Simulation summary

Sr3In2O5Te in P4/mmm / SevenNet-l3i5 (machine-learned potential) / softest optical mode frequency at q = 0 (negative if unstable) -113.9 1/cm
Co$_3$AgAu$_2$Sb$_6$ in R$\bar{3}$, no. 148 / PET-OMat-S (machine-learned potential) / K$_0$ 92 GPa
Mn$_3$Ag$_{11}$ in C2/m, no. 12 / SevenNet-l3i5 (machine-learned potential) / K$_0$ 102 GPa
MgCd2Sn2Se5 in R-3m / mBEEF / volume per atom 24.3 Å3/atom